{"formula": "fluorinated MgO(111), with 13.1 bridging F per nm²", "case": "recoil ejection of Mg from the surface, Mg kicked along the outward surface normal, bonded by 3 Mg-O and 3 Mg-F bonds, 0.96 Å beneath the topmost atom, 0.91 nm² supercell, T = 0 K", "xc": "r2SCAN meta-GGA", "mean d_Mg-O to the surface prior to the kick [Å]": 2.10, "mean d_Mg-F to the surface prior to the kick [Å]": 1.96, "pre-recoil Bader charge QB of the Mg that receives the kick [e]": 1.68, "mean partial charge from Bader analysis on the fluorine attached to it before momentum transfer [e]": -0.86, "mean partial charge from Bader analysis on the oxygen attached to it before momentum transfer [e]": -1.66}